Calculated properties

Compound; Theory; Remark; Result; measured
MgS0.4375Se0.5625/MgS0.5Se0.375Te0.125 on MgS(001); HSE06 + SOC; -; "band offset CBM(MgS₀.₅Se₀.₃₇₅Te₀.₁₂₅) − CBM(MgS₀.₄₃₇₅Se₀.₅₆₂₅) 0.0132 eV; band offset VBM(MgS₀.₄₃₇₅Se₀.₅₆₂₅) − VBM(MgS₀.₅Se₀.₃₇₅Te₀.₁₂₅) -0.880 eV; calculated band gap E_g of MgS₀.₄₃₇₅Se₀.₅₆₂₅ 3.72 eV; calculated band gap E_g of MgS₀.₅Se₀.₃₇₅Te₀.₁₂₅ 2.85 eV"; -
InAs0.75Sb0.25/InAs on InAs0.75Sb0.25(001); HSE06 + SOC; -; "band offset CBM(InAs) − CBM(InAs₀.₇₅Sb₀.₂₅) -0.0670 eV; band offset VBM(InAs₀.₇₅Sb₀.₂₅) − VBM(InAs) 0.137 eV; calculated band gap E_g of InAs₀.₇₅Sb₀.₂₅ 0.0541 eV; calculated band gap E_g of InAs 0.124 eV"; -
GaAs/AlAs (substrate: In₀.₃₇₅Al₀.₆₂₅As(001)); HSE06 + SOC; -; "band offset CBM(AlAs) − CBM(GaAs) 0.290 eV; band offset VBM(GaAs) − VBM(AlAs) 0.592 eV; calculated band gap E_g of GaAs 0.856 eV; calculated band gap E_g of AlAs 1.74 eV"; the interface of GaAs with AlAs: conduction band offset = 0.29 eV (AlAs's edge is the higher, 300 K), valence band offset = 0.45 eV (GaAs's edge is the higher)
Si0.28125Ge0.71875/Si0.875Ge0.125 on Si(001); HSE06 + SOC; -; "band offset CBM(Si₀.₈₇₅Ge₀.₁₂₅) − CBM(Si₀.₂₈₁₂₅Ge₀.₇₁₈₇₅) -0.229 eV; band offset VBM(Si₀.₂₈₁₂₅Ge₀.₇₁₈₇₅) − VBM(Si₀.₈₇₅Ge₀.₁₂₅) 0.620 eV; calculated band gap E_g of Si₀.₂₈₁₂₅Ge₀.₇₁₈₇₅ 0.630 eV; calculated band gap E_g of Si₀.₈₇₅Ge₀.₁₂₅ 1.02 eV"; -
InₓGa₁₋ₓAs (x = 0.5)/InₓGa₁₋ₓAs (x = 0.875) (substrate: InP(001)); HSE06 + SOC; -; "band offset CBM(In₀.₈₇₅Ga₀.₁₂₅As) − CBM(In₀.₅Ga₀.₅As) -0.175 eV; band offset VBM(In₀.₅Ga₀.₅As) − VBM(In₀.₈₇₅Ga₀.₁₂₅As) -0.107 eV; calculated band gap E_g of In₀.₅Ga₀.₅As 0.652 eV; calculated band gap E_g of In₀.₈₇₅Ga₀.₁₂₅As 0.369 eV"; -
In₀.₅₆₂₅Al₀.₁₂₅Ga₀.₃₁₂₅As/GaAs₁₋ₓSbₓ (x = 0.5625) (substrate: InP(110)); HSE06 + SOC; -; "band offset CBM(GaAs₀.₄₃₇₅Sb₀.₅₆₂₅) − CBM(In₀.₅₆₂₅Al₀.₁₂₅Ga₀.₃₁₂₅As) 0.423 eV; band offset VBM(In₀.₅₆₂₅Al₀.₁₂₅Ga₀.₃₁₂₅As) − VBM(GaAs₀.₄₃₇₅Sb₀.₅₆₂₅) -0.502 eV; calculated band gap E_g of In₀.₅₆₂₅Al₀.₁₂₅Ga₀.₃₁₂₅As 0.774 eV; calculated band gap E_g of GaAs₀.₄₃₇₅Sb₀.₅₆₂₅ 0.695 eV"; -
In₀.₂₅Al₀.₄₃₇₅Ga₀.₃₁₂₅N/InₓGa₁₋ₓN (x = 0.1875) (substrate: ZnO(0001)); HSE06 + SOC; -; band offset CBM(In₀.₁₈₇₅Ga₀.₈₁₂₅N) − CBM(In₀.₂₅Al₀.₄₃₇₅Ga₀.₃₁₂₅N) -0.336 eV; -
MgₓZn₁₋ₓO (x = 0.375)/ZnO (substrate: ZnO(0001)); HSE06 + SOC; -; "band offset CBM(ZnO) − CBM(Mg₀.₃₇₅Zn₀.₆₂₅O) -0.535 eV; calculated band gap E_g of Mg₀.₃₇₅Zn₀.₆₂₅O 3.34 eV; calculated band gap E_g of ZnO 2.47 eV"; -
β-Al0.5Ga1.5O3/β-AlGaO3 on β-Ga2O3(−201); a dielectric-dependent hybrid + SOC; -; "band offset CBM(β-AlGaO₃) − CBM(β-Al₀.₅Ga₁.₅O₃) 0.492 eV; calculated band gap E_g of β-Al₀.₅Ga₁.₅O₃ 5.41 eV; calculated band gap E_g of β-AlGaO₃ 6.05 eV"; -
AgNbO₃/PbTiO₃ (substrate: AgNbO₃(001)); a dielectric-dependent hybrid + SOC; this method failed a lab check: barrier for electrons; band offset CBM(PbTiO₃) − CBM(AgNbO₃) 0.454 eV; -
BaTi0.5Ge0.5O3/KNbO3 on BaTi0.5Ge0.5O3(001); a dielectric-dependent hybrid + SOC; this method failed a lab check: barrier for electrons; band offset CBM(KNbO₃) − CBM(BaTi₀.₅Ge₀.₅O₃) -1.46 eV; -
AlAs₁₋ₓSbₓ (x = 0.4375)/AlSb (substrate: AlAs₀.₃₁₂₅Sb₀.₆₈₇₅(001)); HSE06 + SOC; -; "band offset CBM(AlSb) − CBM(AlAs₀.₅₆₂₅Sb₀.₄₃₇₅) 0.264 eV; band offset VBM(AlAs₀.₅₆₂₅Sb₀.₄₃₇₅) − VBM(AlSb) -0.367 eV; calculated band gap E_g of AlAs₀.₅₆₂₅Sb₀.₄₃₇₅ 1.40 eV; calculated band gap E_g of AlSb 1.29 eV"; -
GaAs/ZnₓCd₁₋ₓS (x = 0.5625) (substrate: Ge(110)); HSE06 + SOC; this method failed a lab check: barrier for electrons; band offset CBM(Zn₀.₅₆₂₅Cd₀.₄₃₇₅S) − CBM(GaAs) -0.240 eV; -
InAs/Zn₀.₆₂₅Cd₀.₃₇₅S₀.₀₆₂₅Se₀.₆₂₅Te₀.₃₁₂₅ (substrate: InAs(110)); HSE06 + SOC; this method failed a lab check: barrier for electrons; band offset CBM(Zn₀.₆₂₅Cd₀.₃₇₅S₀.₀₆₂₅Se₀.₆₂₅Te₀.₃₁₂₅) − CBM(InAs) 0.564 eV; -
Al₀.₀₆₂₅Ga₀.₉₃₇₅As₀.₁₈₇₅Sb₀.₈₁₂₅/InₓGa₁₋ₓAs (x = 0.75) (substrate: InP(001)); HSE06 + SOC; -; "band offset CBM(In₀.₇₅Ga₀.₂₅As) − CBM(Al₀.₀₆₂₅Ga₀.₉₃₇₅As₀.₁₈₇₅Sb₀.₈₁₂₅) -0.842 eV; band offset VBM(Al₀.₀₆₂₅Ga₀.₉₃₇₅As₀.₁₈₇₅Sb₀.₈₁₂₅) − VBM(In₀.₇₅Ga₀.₂₅As) 0.597 eV; calculated band gap E_g of Al₀.₀₆₂₅Ga₀.₉₃₇₅As₀.₁₈₇₅Sb₀.₈₁₂₅ 0.694 eV; calculated band gap E_g of In₀.₇₅Ga₀.₂₅As 0.448 eV"; -
AlP₁₋ₓSbₓ (x = 0.1875)/GaAs (substrate: GaAs(110)); HSE06 + SOC; -; "band offset CBM(GaAs) − CBM(AlP₀.₈₁₂₅Sb₀.₁₈₇₅) 0.149 eV; band offset VBM(AlP₀.₈₁₂₅Sb₀.₁₈₇₅) − VBM(GaAs) -0.439 eV; calculated band gap E_g of AlP₀.₈₁₂₅Sb₀.₁₈₇₅ 1.59 eV; calculated band gap E_g of GaAs 1.30 eV"; -
GaN/AlN (substrate: Al₀.₅Ga₀.₅N(0001)); HSE06 + SOC; -; "band offset CBM(AlN) − CBM(GaN) 1.39 eV; calculated band gap E_g of GaN 3.29 eV; calculated band gap E_g of AlN 5.36 eV"; the interface of AlN with GaN: conduction band offset = 1.45 eV (in size, (0001) face, AlN on GaN(0001), photoemission)
Ge/Si₁₋ₓGeₓ (x = 0.28125) (substrate: Ge(001)); HSE06 + SOC; -; "band offset CBM(Si₀.₇₁₈₇₅Ge₀.₂₈₁₂₅) − CBM(Ge) -0.546 eV; band offset VBM(Ge) − VBM(Si₀.₇₁₈₇₅Ge₀.₂₈₁₂₅) 0.386 eV; calculated band gap E_g of Ge 0.716 eV; calculated band gap E_g of Si₀.₇₁₈₇₅Ge₀.₂₈₁₂₅ 0.556 eV"; -
AlAs/AlP (substrate: Al₀.₉₃₇₅Ga₀.₀₆₂₅As₀.₃₁₂₅P₀.₆₈₇₅(001)); HSE06 + SOC; -; "band offset CBM(AlP) − CBM(AlAs) -0.229 eV; band offset VBM(AlAs) − VBM(AlP) 0.590 eV; calculated band gap E_g of AlAs 1.77 eV; calculated band gap E_g of AlP 2.13 eV"; -
In₀.₆₂₅Al₀.₁₈₇₅Ga₀.₁₈₇₅As/InₓAl₁₋ₓAs (x = 0.625) (substrate: InP(001)); HSE06 + SOC; -; "band offset CBM(In₀.₆₂₅Al₀.₃₇₅As) − CBM(In₀.₆₂₅Al₀.₁₈₇₅Ga₀.₁₈₇₅As) 0.218 eV; band offset VBM(In₀.₆₂₅Al₀.₁₈₇₅Ga₀.₁₈₇₅As) − VBM(In₀.₆₂₅Al₀.₃₇₅As) 0.0748 eV; calculated band gap E_g of In₀.₆₂₅Al₀.₁₈₇₅Ga₀.₁₈₇₅As 0.856 eV; calculated band gap E_g of In₀.₆₂₅Al₀.₃₇₅As 1.15 eV"; -
PbHfO3/LaScO3 on PbHfO3(001); a dielectric-dependent hybrid + SOC; this method failed a lab check: barrier for electrons; band offset CBM(LaScO₃) − CBM(PbHfO₃) 1.79 eV; -
MgS0.375Se0.625/Hg0.5625Cd0.4375S on InP(001); HSE06 + SOC; -; "band offset CBM(Hg₀.₅₆₂₅Cd₀.₄₃₇₅S) − CBM(MgS₀.₃₇₅Se₀.₆₂₅) -1.94 eV; band offset VBM(MgS₀.₃₇₅Se₀.₆₂₅) − VBM(Hg₀.₅₆₂₅Cd₀.₄₃₇₅S) -0.697 eV; calculated band gap E_g of MgS₀.₃₇₅Se₀.₆₂₅ 3.69 eV; calculated band gap E_g of Hg₀.₅₆₂₅Cd₀.₄₃₇₅S 1.04 eV"; -
InAs₁₋ₓPₓ (x = 0.125)/In₀.₃₇₅Al₀.₁₂₅Ga₀.₅As (substrate: InAs₀.₃₇₅P₀.₆₂₅(001)); HSE06 + SOC; -; "band offset CBM(In₀.₃₇₅Al₀.₁₂₅Ga₀.₅As) − CBM(InAs₀.₈₇₅P₀.₁₂₅) 0.253 eV; band offset VBM(InAs₀.₈₇₅P₀.₁₂₅) − VBM(In₀.₃₇₅Al₀.₁₂₅Ga₀.₅As) -0.0124 eV; calculated band gap E_g of InAs₀.₈₇₅P₀.₁₂₅ 0.438 eV; calculated band gap E_g of In₀.₃₇₅Al₀.₁₂₅Ga₀.₅As 0.679 eV"; -
Si/Si0.46875Ge0.53125 on Si0.75Ge0.25(001); HSE06 + SOC; -; "band offset CBM(Si₀.₄₆₈₇₅Ge₀.₅₃₁₂₅) − CBM(Si) 0.344 eV; band offset VBM(Si) − VBM(Si₀.₄₆₈₇₅Ge₀.₅₃₁₂₅) -0.426 eV; calculated band gap E_g of Si 0.961 eV; calculated band gap E_g of Si₀.₄₆₈₇₅Ge₀.₅₃₁₂₅ 0.879 eV"; -